DFT results

crystal	system	theory	remark	E$_{int}$ at R = 1.6 Å [eV]	E$_{int}$ at R = 1.8 Å [eV]	E$_{int}$ at R = 2 Å [eV]	E$_{int}$ at R = 2.2 Å [eV]	E$_{int}$ at R = 2.4 Å [eV]	E$_{int}$ at R = 2.6 Å [eV]
neutral Ne atom interacting with a neutral Se atom in vacuum	lowest electronic state found, relative to the separated-atom limit	scalar-relativistic Hartree-Fock	not checked against measurements	5.361	3.508	1.968	1.041	0.543	0.281